Simulation summary

An O atom (bonded to 1 In and 2 Ga; 2.43 Å from the defect) at an O vacancy (charge +2; the missing O was bonded to 3 In and 1 Ga; nearest metals Ga at 2.1 Å, In at 2.3 Å, In at 2.4 Å, In at 2.5 Å and Zn at 3.1 Å) in InGaZnO$_{4}$ in the amorphous state was studied in LAK on r²SCAN geometries (remark: such values missed their lab check; a learned potential made the glass; includes a lasting rearrangement of the glass), where its C_Q (e²qQ/h) of ¹⁷O equals 6.70 MHz.
An O atom (bonded to 2 In, 1 Ga and 1 Zn; 2.74 Å from the defect) at an O vacancy holding two H (charge +2; as one H on metal and a hydroxyl; the missing O was bonded to 3 In and 1 Ga; nearest metals In at 2.2 Å, In at 2.2 Å, In at 2.3 Å, Ga at 2.4 Å and In at 3.1 Å) in amorphous In-Ga-Zn oxide (In:Ga:Zn = 4:1:1) was studied in DFT (r2SCAN) (remark: such values missed their lab check; a learned potential made the glass), where its C_Q (e²qQ/h) of ¹⁷O equals -2.89 MHz and its quadrupolar asymmetry equals 0.34.
An O atom (neighbours In at 2.06 Å (which has 4 O), In at 2.20 Å (6 O), In at 2.20 Å (6 O), In at 2.42 Å (5 O); 2.83 Å from the defect) at an O vacancy (charge 0; the missing O was bonded to 2 In and 1 Ga; nearest metals Ga at 1.8 Å, In at 2.1 Å, In at 2.6 Å, In at 3.1 Å and In at 3.2 Å) in a-InGaZnO (In:Ga:Zn = 10:1:1) was studied in HSE06 on r²SCAN geometries (remark: such values missed their lab check; a learned potential made the glass; it may ionize in a larger cell), where its C_Q (e²qQ/h) of ¹⁷O equals -2.66 MHz and its quadrupolar asymmetry equals 0.29.
Within DFT (r2SCAN), an O atom (bonded to 3 In at 2.09 to 2.13 Å) in amorphous In-Ga oxide (In:Ga = 1:1) (defect-free, quenched sample 3) (remark: such values missed their lab check; a learned potential made the glass) is found to have a C_Q (e²qQ/h) of ¹⁷O of 4.19 MHz and a quadrupolar asymmetry of 0.76.
An O atom (bonded to 3 In; 2.45 Å from the defect) at an O vacancy holding two H (charge 0; as two H on metals; the missing O was bonded to 2 In and 2 Ga; nearest metals Ga at 1.7 Å, Ga at 2.2 Å, In at 2.4 Å, In at 2.4 Å and Zn at 3.6 Å) in a-InGaZnO (In:Ga:Zn = 4:2:3) was studied in DFT (r2SCAN) (remark: such values missed their lab check; a learned potential made the glass), where its C_Q (e²qQ/h) of ¹⁷O equals 5.86 MHz and its quadrupolar asymmetry equals 0.16.
Within DFT (r2SCAN), an O atom (bonded to 3 Ga and 1 Zn; 3.16 Å from the defect) at an O vacancy (charge +2; the missing O was bonded to 3 Ga; nearest metals Ga at 1.9 Å, Ga at 1.9 Å, Ga at 2.4 Å, Zn at 2.7 Å and Zn at 3.1 Å) in a-InGaZnO (In:Ga:Zn = 1:3:2) (remark: such values missed their lab check; a learned potential made the glass) is found to have a C_Q (e²qQ/h) of ¹⁷O of 1.21 MHz and a quadrupolar asymmetry of 0.73.
Within r²SCAN with semicore states, an O atom (bonded to 3 In and 1 Ga at 1.86 to 2.39 Å) in amorphous In-Ga-Zn oxide (In:Ga:Zn = 5:1:3) (defect-free, quenched sample 3) (remark: such values missed their lab check; a learned potential made the glass) is found to have a C_Q (e²qQ/h) of ¹⁷O of 2.06 MHz.
An O atom (bonded to 1 Ga and 3 Zn at 1.84 to 2.07 Å) in amorphous In-Ga-Zn oxide (In:Ga:Zn = 1:3:6) (defect-free, quenched sample 3) was studied in LAK on r²SCAN geometries (remark: such values missed their lab check; a learned potential made the glass), where its C_Q (e²qQ/h) of ¹⁷O equals -1.87 MHz.